Within DFT-PBEsol, Sc3GaN4 (C2/c) is found to have a V/N of 10.8 Å³/atom.
Within rev-vdW-DF2, tungsten incorporated on the selenium sublattice (site 1 of 3) in HfSe3 (P2_1/m, #11) (1/24 substitution) (remark: doubtful: it includes the strain energy of another functional's geometry) is found to have a substitutional energy of 1.74 eV.
Within DFT (r2SCAN), an Al3Cu2NiZr3(10-10) slab (P-62m, #189) (slab thickness = 16.9 Å) is found to have a surface energy of 2.14 J m⁻².
Within DFT (r2SCAN), Ni2AlSi3 (C2221) is found to have a density of states within about 0.4 eV of the Fermi energy of 0.183 states/eV per atom.
a GeLaTa(100) slab (P4/nmm, #129) (slab thickness = 10.1 Å) was studied in hybrid DFT (HSE06), where its calculated VBM–CBM gap equals 0.00 eV.
a Cl6HgK2Mn(110) slab (P-1, #2) (slab thickness = 7.2 Å) was studied in DFT-PBEsol (remark: not the ground state), where its valence band maximum below the vacuum level equals 5.78 eV.
a Co4PdSc5(101) slab (P4/mmm, #123) (slab thickness = 9.1 Å) was studied in BEEF-vdW (remark: doubtful: it includes the strain energy of another functional's geometry), where its surface energy equals 2.06 J m⁻².
A neutral tin-site vacancy in CaLa2NSn (P4/mmm, #123) (30-atom supercell) was studied in DFT (r2SCAN), where its mean radial shift ⟨Δr⟩ of the defect's first neighbours (negative if inward) equals 0.043 Å and its maximum host-atom displacement equals 0.084 Å.
Within HISS, Al2B2Fe2Pd (Cmmm, #65) is found to have a calculated VBM–CBM gap of 0.00 eV.
a Ga3NPSb(11-20) slab (P3m1, #156) (slab thickness = 7.5 Å) was studied in DFT (LDA), where its calculated VBM–CBM gap equals 0.42 eV.
AgMgZr (P4/nmm, #129) was studied in DFT-PBEsol, where its formation enthalpy equals -0.16 eV atom⁻¹.
Within DFT (r2SCAN), the (100) surface of Ta3Ge2 (P4/mbm) (10.2 Å film) is found to have an average nearest-neighbor distance of 2.614 Å, a vertical distance between the film's topmost and bottommost nuclei of 8.973 Å and a minimum nearest-neighbour distance of 2.567 Å.
Within DFT (r2SCAN), ZnIn2SSe3 (P1) is found to have a cell parameter a of 5.686 Å, a lattice constant b of 5.693 Å and a c-axis lattice parameter of 7.005 Å.
Bi substituting for Zn in ZnAl2GeN4 (I-42m) (1 in 5) was studied in DFT (LDA) (remark: doubtful: it includes the strain energy of another functional's geometry), where its substitutional energy equals 5.68 eV.
Within hybrid DFT (HSE06), a HfN4NbZr2(110) slab (P4/mmm, #123) (slab thickness = 9.0 Å) is found to have a density of states within about 0.2 eV of the Fermi energy of 0.251 states/eV per atom.
Platinum incorporated on the copper sublattice in CuPS3 (P4_2/mnm, #136) (x_Pt = 12.5%) was studied in hybrid DFT (HSE06), where its total magnetic moment per cell equals 1 μB and its max. atomic spin moment ms equals 0.399 μB.
Within DFT (LDA), AsAuCs5P (R3m, #160) (remark: doubtful: it includes the strain energy of another functional's geometry) is found to have a formation enthalpy of -0.43 eV atom⁻¹.
Within DFT (r2SCAN), chlorine incorporated on the sulfur sublattice in AsCdGaS (R3m, #160) (1/13 substitution) is found to have a cell parameter a of 4.067 Å, a c-axis lattice parameter of 20.29 Å, an average distance from the dopant site to its 4 nearest neighbors of 2.726 Å and an atomic volume change ΔΩ/Ω0 of 1.276 %.
Within DFT (r2SCAN), Mo substituting for Si in Co3Si (P63/mmc) (1 in 6) (remark: doubtful: a missing or small moment may come from starting with too little spin, or none) is found to have a density of states within about 0.4 eV of the Fermi energy of 1.066 states/eV per atom.
Within hybrid DFT (HSE06), Te substituting for Se (site 1 of 2) in a sheet of Ge4SSe3 (16.7% Te) is found to have a valence band maximum below the vacuum level of 4.40 eV.
Within r²SCAN+SOC, germanium incorporated on the carbon sublattice (site 1 of 2) in C3Hf8N4 (C2/m, #12) (1/6 substitution) is found to have a density of states within about 0.4 eV of the Fermi energy of 0.245 states/eV per atom.
Within r²SCAN+SOC, an Al2InTi3(110) slab (P4/mmm, #123) (slab thickness = 6.1 Å) is found to have a density of states within about 0.2 eV of the Fermi energy of 1.204 states/eV per atom.
a CaIn4MgNi2(010) slab (Amm2, #38) (slab thickness = 4.2 Å) was studied in DFT (r2SCAN), where its surface energy equals 0.97 J m⁻².
Within DFT (r2SCAN), a neutral native fluorine interstitial in F2O6P2Zr (P-3, #147) (relative to the pure elements, supercell of 33 atoms) (remark: doubtful: it includes the strain energy of another functional's geometry) is found to have an E_form of 0.28 eV.
Within AM05, O3Sr4 (P-43m, #215) is found to have a B0 of 47 GPa.
Within TM, yttrium incorporated on the strontium sublattice in AsPtSr (I4_1md, #109) (1/10 substitution) is found to have a density of states within about 0.4 eV of the Fermi energy of 0.391 states/eV per atom.
Within DFT-PBEsol, C7Nb2PSi2Ta4 (P3m1, #156) (distant pair) (remark: doubtful: the cells may differ in a second way, such as a distortion that only some of them made, so their differences needn't come from the stated change) is found to have a defect–defect interaction energy (negative if attractive) of -1.232 eV.
Yttrium incorporated on the calcium sublattice in Ca2S4Si (Fddd, #70) (1/8 substitution) was studied in DFT (r2SCAN), where its cell parameter a equals 7.496 Å, its lattice constant b equals 11.97 Å, its c-axis lattice parameter equals 15.01 Å, its average distance from the dopant site to its 6 nearest neighbors equals 2.798 Å and its atomic volume change ΔΩ/Ω0 equals -0.642 %.
a TiZnZr4(110) slab (P4/mmm, #123) (slab thickness = 6.5 Å) was studied in DFT (r2SCAN), where its average nearest-neighbor distance equals 2.877 Å, its vertical distance between the film's topmost and bottommost nuclei equals 4.683 Å and its minimum nearest-neighbour distance equals 2.834 Å.
an InNbTi2(001) slab (Cmcm, #63) (slab thickness = 9.4 Å) was studied in DFT-PBEsol, where its density of states within about 0.2 eV of the Fermi energy equals 1.322 states/eV per atom.
Within DFT (r2SCAN), Ir8S7Te5 (P1, #1) is found to have a formation enthalpy of -0.23 eV atom⁻¹.
Within SCAN+rVV10, a neutral boron interstitial in Fe3Sn7 (Im-3m, #229) (Fe-rich limit, 40-atom supercell) (remark: doubtful: it includes the strain energy of another functional's geometry) is found to have an E_form of 1.38 eV.